Simulation summary

[MACE-MPA-0 (machine-learned potential)] trigonal Ba3Nb2TiO9 (#164): c44 = 82.68 GPa, νH = 0.277, polycrystalline longitudinal sound velocity = 6.434 km s⁻¹, polycrystalline shear wave velocity = 3.575 km s⁻¹, θD from the mean sound velocity = 492.2 K
[PBEsol] tetragonal UCo5Si3 (#123): c33 = 282.8 GPa, c44 = 127.3 GPa, νH = 0.301, polycrystalline longitudinal sound velocity = 5.528 km s⁻¹, polycrystalline shear wave velocity = 2.951 km s⁻¹, θD from the mean sound velocity = 423.9 K